fluorine-modified amorphous HfO₂ in which 6.7 out of 6.7 OH per nm² have been substituted by F, in-plane supercell area: 1.20 nm2 by HSE06//r²SCAN+rVV10 (remark: a rebuilt layer, which a real surface needn't reach; one patch of a glass that a learned potential made) -> highest occupied level of the slab's upper half (relative to vacuum) -8.41 eV, lowest unoccupied level of the slab's upper half (relative to vacuum) -2.82 eV